Computed values

- Cd$_{4}$Te$_{3}$S in Pmm2, no. 25: r2SCAN+rVV10 magnetic moment 0.00 Bohr magnetons per atom
- Sr$_{2}$LaV$_{2}$O$_{7}$ in I4/mmm, no. 139: DFT (r2SCAN) bulk modulus B$_{0}$ 166 GPa
- K$_{2}$SnSi$_{3}$O$_{9}$·H$_{2}$O in P2$_{1}$/c, no. 14: DFT (r2SCAN) m*$_{DOS}$,e 0.50 m_0, DOS effective mass m$_{d}$* for holes 10.55 m_0, minimum energy separation to the next conduction band for states near the CBM 0.82 eV, minimum directional electron effective mass 0.47 m_0, heaviest principal electron mass 0.56 m_0, splitting between the spin-up and spin-down conduction band minima 0.00 eV
- Tl$_{2}$GeTe$_{3}$ in P2$_{1}$/c, no. 14, temperature: 600, bands: hse06, carriers: holes, doping: 19: derived from AMSET without the carriers' screening of phonons (r2SCAN's bands fitted to HSE06's, with spin-orbit coupling), and from the phonons' Boltzmann equation (r2SCAN+rVV10) ZT_max (p-type, T = 600 K, κ$_{ph}$ scaled from 300 K) 1.21
- Tl$_{2}$Ti$_{2}$O$_{7}$ in P2$_{1}$, no. 4: Meep, on r2SCAN with the gap of HSE06 248 nm extinction ratio as a wire-grid polarizer 50.7 dB, 248 nm transmittance as a wire-grid polarizer 41 %
- NaSrCu2Sb2 in P-3m1, spin-orbit: if heavy: the Boltzmann equation for a metal (r2SCAN, scaled by Ziman's formula, with PBEsol's spin-orbit correction) phonon-limited resistivity at 77 K from the Ziman formula (r2SCAN, including any spin-orbit correction) 2.87 μΩ·cm
- Ta$_{4}$O in C2/m, no. 12: DFT-PBEsol shear modulus 94 GPa, Young's modulus 250 GPa
- Ba$_{3}$P in P6$_{3}$/mcm, no. 193, (11$\bar{2}$0) slab: r2SCAN+rVV10 surface energy 0.29 J/m2
- TiTa$_{3}$C$_{2}$N$_{2}$ in R$\bar{3}$m, no. 166: DFT-PBEsol bulk modulus B$_{0}$ 331 GPa
- NdDyNi$_{3}$P$_{3}$O in P4/nmm, no. 129, gap: HSE06, wavelength: 193, period: 100, width: 30, height: 150: r2SCAN, with independent particles n (film, λ = 193 nm) 2.33, imaginary refractive index k of the film at 193 nm 1.40
- Mg5Tl2Ga in I4/mcm, (001) surface: DFT (r2SCAN) surface energy 0.57 J/m2
- Cs2Rb8Cr11Te16 in Cm: hybrid DFT (HSE06) calculated energy gap 1.67 eV
- Rb6PdGe2S8 in C2/m: rev-vdW-DF2 V/N 30.1 Å³/atom
- CdIn$_{3}$AsSe$_{4}$ in R3m, no. 160: r2SCAN+rVV10 heat of formation -0.61 eV per atom
- NaBi$_{4}$Mg$_{2}$O$_{4}$F$_{9}$ in Cmc2$_{1}$, no. 36: a calculation of effective masses (r2SCAN on HSE06's structure, without spin-orbit coupling) m*$_{DOS}$,e 0.87 m_0, DOS effective mass m$_{d}$* for holes 5.85 m_0, avg. m$_{h}$* 8.33 m_0, minimum energy separation to the next conduction band for states near the CBM 0.26 eV, minimum directional electron effective mass 0.45 m_0, heaviest principal electron mass 23.68 m_0
- Ba$_{4}$CaTiNb$_{2}$O$_{12}$ in R3m, no. 160: DFT (r2SCAN) volumetric mass density 5.88 g cm⁻³, energy relative to competing phases 2 meV atom⁻¹, cohesive energy per atom 6.38 eV per atom